extra Na atom in amorphous SiO₂ with one OH group per six Si, in the +1 charge state, mean over the most stable site of each cell
functional: r2SCAN meta-GGA
remark: this method missed its lab check; the glass is a bond-switching model
distance from Na to its nearest atom: 2.35 Å

an extra Na atom in amorphous SiO2, charge +1, mean over cells' lowest sites
functional: r2SCAN meta-GGA
remark: this method missed its lab check; a learned potential made the glass
distance from Na to its nearest atom: 2.41 Å

interstitial Na in amorphous Ta₂O₅, in the +1 charge state, mean over the most stable site of each cell
functional: r2SCAN meta-GGA
remark: this method missed its lab check; a learned potential made the glass
distance from Na to its nearest atom: 2.34 Å

interstitial Na in amorphous GeO₂, in the +1 charge state, mean over the most stable site of each cell
functional: r2SCAN meta-GGA
remark: this method missed its lab check; a learned potential made the glass
distance from Na to its nearest atom: 2.33 Å

an extra Na atom in organosilicate glass (SiCOH) with one methyl group to each Si, charge 0, mean over cells' lowest sites
functional: r2SCAN meta-GGA
remark: this method missed its lab check; the glass is a bond-switching model
distance from Na to its nearest atom: 2.46 Å

SiC (space group P6₃mc), interstitial sodium at the basal 90° Shockley partial with an silicon core, 4H polytype, Burgers vector 1/3⟨1-100⟩, line along ⟨11-20⟩, glide plane (0001), core structure: glide set, with the double-period reconstruction, one defect per 12.3 Å of line
functional: r2SCAN meta-GGA
distance from Na to its nearest atom (in the bulk, charge +1): 2.09 Å
Löwdin charge of Na (in the bulk, charge +1): 0.82 e

interstitial Na in amorphous TeO₂, in the +1 charge state, mean over the most stable site of each cell
functional: r2SCAN meta-GGA
remark: this method missed its lab check; a learned potential made the glass
distance from Na to its nearest atom: 2.25 Å

interstitial Na in amorphous Si₄O₅N₂, in the +1 charge state, mean over the most stable site of each cell
functional: r2SCAN meta-GGA
remark: this method missed its lab check; a learned potential made the glass
distance from Na to its nearest atom: 2.49 Å

an extra Na atom in hydrogenated amorphous silicon carbonitride (SiCN:H) with 21% H, charge +1, mean over cells' lowest sites
functional: r2SCAN meta-GGA
remark: this method missed its lab check; the glass is a bond-switching model; the guest binds to a flaw of the glass in some cells
distance from Na to its nearest atom: 2.41 Å